Calculated properties

AlInN₂ (P3m1, No. 156) (+3% uniaxial strain along [0001], other dimensions held) was studied in PBE+D3(BJ), where its reciprocal of the direction-averaged inverse hole effective mass equals 0.299 m0, its strain energy equals 10.81 meV/atom and its σ (uniaxial, tension positive) equals 8.967 GPa. CuF₄Sc (R-3m, No. 166) was studied in DFT (PBEsol) (remark: doubtful), where its reciprocal of the direction-averaged inverse hole effective mass equals 4.667 m0. calcite-type GaBO3 (R-3c) (-0.5% uniaxial strain along [1-100]) was studied in DFT (PBEsol) (remark: doubtful), where its reciprocal of the direction-averaged inverse hole effective mass equals 1.377 m0. Within rev-vdW-DF2, InS (C2/m, No. 12) (-1% biaxial strain in the (001) plane) is found to have a reciprocal of the direction-averaged inverse hole effective mass of 0.320 m0. MoO₆W (Pm, No. 6) (+2% biaxial strain in the (001) plane) was studied in DFT-LDA (remark: doubtful), where its reciprocal of the direction-averaged inverse hole effective mass equals 1.793 m0. CGe₃Si₃Sn (Cm, No. 8) (-1.5% biaxial strain in the (001) plane) was studied in DFT (PBE) (remark: doubtful: the gap is so narrow that the bands may be inverted), where its reciprocal of the direction-averaged inverse hole effective mass equals 0.170 m0. O₄TiZr (Pmmm, No. 47) (+2% uniaxial strain along [001], other dimensions held) was studied in DFT (PBE), where its reciprocal of the direction-averaged inverse hole effective mass equals 2.689 m0, its strain energy equals 5.283 meV/atom and its σ (uniaxial, tension positive) equals 7.330 GPa. Within DFT (PBE), TlO4Cl (F-43m) (+1.5% biaxial strain in the (001) plane) (remark: doubtful) is found to have a reciprocal of the direction-averaged inverse hole effective mass of 3.574 m0. Ba₂O₆TiZr (P4/mmm, No. 123) (+0.75% shear strain between [001] and [100]) was studied in DFT (PBE), where its reciprocal of the direction-averaged inverse hole effective mass equals 1.211 m0. Within DFT-LDA, GeMg₂O₆Zr (R3, No. 146) (remark: doubtful) is found to have a reciprocal of the direction-averaged inverse hole effective mass of 3.106 m0. Within DFT-LDA, HfLi₂MoO₆ (R-3, No. 148) is found to have a reciprocal of the direction-averaged inverse hole effective mass of 1.702 m0. GaAlO3 (Cm) (+4.5% uniaxial strain along [100], other dimensions held) was studied in GLLB-SC (remark: doubtful), where its reciprocal of the direction-averaged inverse hole effective mass equals 6.601 m0. Within vdW-DF-cx, HfO₆PbSnSr (Pmmm, No. 47) (at 6 GPa) (remark: doubtful) is found to have a reciprocal of the direction-averaged inverse hole effective mass of 0.604 m0. Within r2SCAN+D3(BJ), BiSbSe₃ (Cm, No. 8) is found to have a reciprocal of the direction-averaged inverse hole effective mass of 0.261 m0. Within DFT (PBE), Ga₃N₆Sc₂Y (Cm, No. 8) is found to have a reciprocal of the direction-averaged inverse hole effective mass of 0.470 m0. Within DFT (PBE), SSeTe₂Zn₄ (Pm, No. 6) is found to have a reciprocal of the direction-averaged inverse hole effective mass of 0.182 m0.